Simulation summary

Formula & Space group & Functional & E_f [eV atom⁻¹] \\
\hline
ordered Rb₀.₅K₀.₅Tl₂Bi & R-3m & PBEsol & -0.18 \\
CuAg₂TeS₃I & Cm & SevenNet-0 (machine-learned potential) & -0.13 \\